First-principles data

When a surface Hf atom (bonded to 4 F and 4 O; 2.2 Å below the adsorbate-free surface's top heavy atom) beside intact adsorbed MeSH on fluorinated monoclinic HfO2(-111), with 18.3 F per nm² (coverage 0.76 per nm²) is calculated with r²SCAN ΔSCF on r²SCAN+rVV10 geometries (remark: its lab check passed, but had no case like this; the surface is metastable, as it has a lower form; its calibration, in a metal, may not carry over; a bond of the surface opens; less sure for a transition metal in a compound), the Hf 4f7/2 core-level binding energy (CLBE, from the surface's pre-adsorption vacuum level, aligned to one measured peak) is 24.78 eV.
When a short-circuited VN(111)/Al0.86Sc0.14N(0001)/VN(111) capacitor with a wurtzite film and V-terminated electrodes (8-cation-plane alloy slab with ordered zigzag chains of the minor cation, VN in the NaCl structure epitaxially strained to the slab, atomically abrupt contacts, no domain walls) is calculated with LDA on r²SCAN+rVV10 geometries (remark: the same calculation in r2SCAN+rVV10 missed its lab check; includes any change in the interface's bonding), the ΔφBn on switching P from pointing toward the electrode to pointing away from it is -0.82 eV.